## Cu3AsSeS3 (space group Cm, #8)
hybrid DFT (HSE06) results
remark: doubtful
calculated band gap: 0.49 eV

## Au2Mn intermetallic (space group I4/mmm, #139)
OFR2 results
calculated band gap: 0.00 eV

## chalcopyrite lithium aluminum telluride
GW (G0W0 from PBE) results
calculated band gap: 3.23 eV

## 3R-copper indium oxide, -1.5% axial strain in the [1-100] direction
hybrid DFT (HSE06) results
calculated band gap: 1.70 eV

## FeRuGa intermetallic (space group Amm2, #38)
hybrid DFT (HSE06) results
calculated band gap: 0.00 eV

## NbIrSi (space group F-43m)
DFT (r2SCAN) results
calculated band gap: 0.70 eV

## Pt5Ni (space group P4/mmm), spins alternating (110) planes
hybrid DFT (HSE06) results
calculated band gap: 0.00 eV

## ordered Mg0.25Cd0.25Zn0.5O (space group P3m1, #156)
HSE06@PBE results
calculated band gap: 1.97 eV

## C5H8NO3PS (space group P21/c, #14)
DFT-LDA results
calculated band gap: 2.30 eV

## Fr2AgBr6 (space group Fm-3m)
hybrid DFT (HSE06) results
calculated band gap: 0.00 eV

## CrNi6Ge (space group P4/mmm)
DFT (PBEsol) results
calculated band gap: 0.00 eV

## BaCa2InO4F (space group I4/mcm), on the lattice of BaCa2GaO4F
hybrid DFT (HSE06) results
calculated band gap: 5.07 eV

## ordered PbS0.75Te0.25 (space group C2/m, #12), ε = +1.5% along [100], all other strain components zero
hybrid DFT (HSE06) results
calculated band gap: 0.96 eV

## Nb8Ni intermetallic (space group I4/mmm, #139)
DFT (PBEsol) results
calculated band gap: 0.00 eV

## PbCd3SeTe3 (space group Pmm2, #25)
PBEsol+D3(BJ) results
calculated band gap: 0.97 eV

## Zr2Pt3 intermetallic (space group Cmcm, #63)
SOGGA results
calculated band gap: 0.00 eV